- ordered In0.75Ga0.25P (space group Pm-3m, no. 221): HSE06 hybrid DFT (remark: doubtful: the cell and its end members may not have kept one structure) energy of mixing ΔE_mix (reference states: InP and GaP, both in space group Fm-3m) 36.71 meV atom⁻¹